Simulation summary

monoclinic HfO2 (P2_1/c, monoclinic), Y at the Hf position complexed with W at the Hf position, charge 0, spin 1/2, about C1 symmetry, nucleus: Hf with 7 O at 2.04 to 2.23 Å, 3.4 Å from the atom with the most spin | PBEsol on HSE06 geometries | ∫(ρ↑ − ρ↓) dV over the atom's Voronoi cell 0.009 electrons
4H-SiC, Tc at the Si position, 4H polytype, charge 0, spin 1/2, on the quasi-cubic site of Si, about C1 symmetry, nucleus: Si with 4 C at 1.88 to 1.89 Å, 3.09 Å from the atom with the most spin, mean of 2 alike | PBEsol on HSE06 geometries | ∫(ρ↑ − ρ↓) dV over the atom's Voronoi cell 0.018 electrons